Task: estimate the HSE06 result for MgAgCd2Te4 (space group Ama2).
Answer: formation enthalpy -0.50 eV/atom